Calculated properties

Task: estimate the r²SCAN result for cubic Li2CdPb (F-43m).
Answer: orbital-resolved DOS at EF for Cd 4d (eV⁻¹ per Cd atom) 0.005, orbital-resolved DOS at EF for Pb 6s (eV⁻¹ per Pb atom) 0.034 and orbital-resolved DOS at EF for Pb 6p (eV⁻¹ per Pb atom) 0.16

Q: What does r²SCAN give for monoclinic Ta6W3Mo (P21/m)?
A: The orbital-resolved DOS at EF for Ta 5d (eV⁻¹ per Ta atom) is 0.75, the orbital-resolved DOS at EF for W 5d (eV⁻¹ per W atom) is 0.76 and the orbital-resolved DOS at EF for Mo 4d (eV⁻¹ per Mo atom) is 0.70.